cubic LiNi7 [#225]
functional: PET-OMat-S (machine-learned potential)
cell volume per atom: 10.7 A^3/atom

Fr2AsOCl4F [I4mm], -0.8% uniaxial strain along [001]
functional: r2SCAN+SOC
cell volume per atom: 29.5 A^3/atom